First-principles data

formula & space group & system & method & remark & result \\
\hline
Mg$_2$Pb$_3$S$_3$Se$_2$ & R$\bar{3}$m, no. 166 & (10$\bar{1}$0) biaxial strain, ε = -2% & MACE-MPA-0 (machine-learned potential) & - & strain-induced change in total energy 5.374 meV per atom; mean in-plane stress (negative in compression) -1.773 GPa \\
full-Heusler Ba$_2$AuSb & - & under biaxial strain of +4.5% in the (001) plane, other dimensions fixed & PBEsol & - & strain-induced change in total energy 33.73 meV per atom; mean in-plane stress (negative in compression) 3.395 GPa \\
Hf$_2$Ge & I4/mcm, no. 140 & (001) biaxial strain, ε = -2% & PBEsol & doubtful & strain-induced change in total energy 14.97 meV per atom \\
TiAs & P6$_3$/mmc, no. 194 & +1.5% [11$\bar{2}$0] uniaxial strain & SevenNet-l3i5 (machine-learned potential) & - & strain-induced change in total energy 0.976 meV per atom; axial stress under uniaxial loading (tensile positive) 1.160 GPa \\
Hf$_2$S & P6$_3$/mmc, no. 194 & (0001) biaxial strain, ε = -1.5% & MS-B86bl & - & strain-induced change in total energy 6.683 meV per atom; mean in-plane stress (negative in compression) -3.536 GPa \\
hexagonal CrSi$_2$ & - & -2.4% [0001] uniaxial strain & MS1 & - & strain-induced change in total energy 8.863 meV per atom; axial stress under uniaxial loading (tensile positive) -10.37 GPa \\
PNO & Cc & +3% biaxial strain in the (001) plane & vdW-DF3-opt2 & - & strain-induced change in total energy 4.816 meV per atom; mean in-plane stress (negative in compression) 2.166 GPa \\
10H-ZnS & - & (0001) biaxial strain, ε = -1.6% & r²SCAN & - & strain-induced change in total energy 5.187 meV per atom; mean in-plane stress (negative in compression) -2.706 GPa \\
K$_2$CaH$_3$F & Immm, no. 71 & under biaxial strain of +1% in the (001) plane, other dimensions fixed & r²SCAN & - & strain-induced change in total energy 0.899 meV per atom; mean in-plane stress (negative in compression) 0.725 GPa \\
CsKRb$_2$Mg$_4$P$_4$ & I4mm, no. 107 & under biaxial strain of +2% in the (100) plane, other dimensions fixed & LDA & - & strain-induced change in total energy 4.640 meV per atom; mean in-plane stress (negative in compression) 1.350 GPa \\
half-Heusler ZrPtSn & - & +3% [001] uniaxial strain, lateral dimensions fixed & WC & - & strain-induced change in total energy 11.79 meV per atom; axial stress under uniaxial loading (tensile positive) 6.112 GPa \\
Sr$_4$Sb$_2$O & I4mm, no. 107 & +2% [001] uniaxial strain & r²SCAN & - & strain-induced change in total energy 1.667 meV per atom; axial stress under uniaxial loading (tensile positive) 0.891 GPa \\